With DFT (LDA), we obtain for VRhCoPd (Pmmm) a net magnetic moment of 0.14 μB/atom. Calculations on orthorhombic VRuFePt (Pmmm) with DFT-r2SCAN (remark: doubtful) yield a net magnetic moment of 0.63 μB/atom.